With HSE06, we obtain for ZnSr2PAs(110) surface [Cmc2_1] (film thickness 4.1 Å) a calculated Eg of 1.6 eV. Calculations on the (010) surface of TiV2C2 [Immm] (6.0 Å film) with HISS yield a calculated Eg of 0.0 eV. Calculations on Ga4Sc2La(100) surface [Immm] (film thickness 4.1 Å) with r2SCAN yield a calculated Eg of 0.0 eV. Calculations on InSc2N3(010) surface [C2/c] (film thickness 14.4 Å) with HISS yield a calculated Eg of 1.8 eV. Calculations on Ga2Nb3Ta [Amm2] with PBEsol+DMFT yield a calculated Eg of 0.0 eV. Calculations on Al5Ti(010) surface [Cmmm] (film thickness 12.5 Å) with PBEsol yield a calculated Eg of 0.0 eV. Calculations on Pd8Pt4ZrHf3 [I4/mmm] with PBEsol yield a calculated Eg of 0.0 eV. With PBEsol, we obtain for a thin (11-20)-oriented layer of Y2CF2 (≈7-Å-thick layer with the outermost Y substituted by Lu, indices in the ordered crystal's lattice basis) a calculated Eg of 1.3 eV. Calculations on Ag8Au3(100) surface [C2/m] (film thickness 8.7 Å) with PBEsol yield a calculated Eg of 0.0 eV. With HSE06, we obtain for the (11-20) surface of MgCd2STe2 [P3m1] (4.4 Å film) a calculated Eg of 3.2 eV. With BEEF-vdW, we obtain for ZrNb2Mo2 [Cmcm] a calculated Eg of 0.0 eV. Calculations on RuLaSi2 [P2_1/m] with HSE06 yield a calculated Eg of 0.0 eV.